Simulation summary

| Crystal | Space group | Case | Theory | Result |
|---|---|---|---|---|
| lanthanum iridium tin germanide (LaIr<sub>2</sub>SnGe) | P4/nmm, No. 129 | - | optB88-vdW | N(E) within ~0.4 eV of E<sub>F</sub> 0.588 states/eV per atom |
| titanium tantalum aluminum carbide (Ti<sub>4</sub>TaAl<sub>2</sub>C<sub>3</sub>) | R3m, No. 160 | - | r²SCAN+D3(BJ)-ATM+SOC | N(E) within ~0.4 eV of E<sub>F</sub> 0.323 states/eV per atom |
| tungsten molybdenum carbide (W<sub>4</sub>MoC<sub>5</sub>) | P-6m2, No. 187 | O substituting for C (O<sub>C</sub>) (site 1 of 3), 20% O | optB88-vdW | N(E) within ~0.4 eV of E<sub>F</sub> 0.199 states/eV per atom |
| iron aluminum silicide (Fe<sub>3</sub>Al<sub>2</sub>Si) | P6<sub>3</sub>/mmc, No. 194 | - | r²SCAN+rVV10 | N(E) within ~0.4 eV of E<sub>F</sub> 0.435 states/eV per atom; spin polarization near the Fermi level -16.55 %; largest atomic spin magnetic moment 1.951 μ_B |